Simulation summary

DFT (r2SCAN) gives Ga2Rh2Ca in P4/mbm a formation energy of -0.69 eV per atom.
r2SCAN+rVV10 predicts that Tl6MoBr12 in P-1 has a formation energy of -0.75 eV per atom.